GaSeTeTl [P$\bar{6}$m2] by PBE+D3(BJ) → volume 30 Å³ per atom
MoO$_{6}$W [P4/nmm], (001)-plane biaxial strain: +1% by r2SCAN → volume 14 Å³ per atom